We ran DFT-HSE06 on the (100) surface of SrScAs (space group P4/nmm) (10.6 Å film) and found that its theoretical band gap is 0.00 eV.
When a neutral Au-on-In antisite (site 5 of 6) in AgIn6Au5Sn3 (space group P1) (30-atom cell) is calculated with DFT-PBEsol, the density of states within about 0.4 eV of the Fermi level is 0.350 states/eV per atom.